Computed values

r2SCAN ΔSCF run on amorphous InGaZnO4, O atom (neighbours Ga at 1.81 Å (which has 4 O), In at 2.06 Å (6 O), In at 2.10 Å (5 O)), sample 8, generated by quenching, no defect introduced (remark: not checked against measurements; a learned potential made the glass) finished: ΔBE(O 1s) relative to the O mean in the defect-free film = -0.27 eV